Computed values

crystal	symmetry	system	method	isotropic ¹⁴N hyperfine coupling a [MHz]	axial ¹⁴N hyperfine coupling b (A∥ = a + 2b) [MHz]	quadrupole coupling eQVzz/h of ¹⁴N [MHz]	field-gradient asymmetry η	net spin on the atom (in its Voronoi cell) [electrons]	net s spin on the atom (in its PAW sphere) [electrons]
wurtzite AlN	P63mc	Hf on Al's site next to Zn on Al's site, charge -1, spin 1/2, about Cs symmetry, nucleus: N with 4 Al at 1.87 to 1.90 Å, 3.55 Å from the atom with the most spin	HSE	24.4	1.51	0.11	0.80	0.045	0.008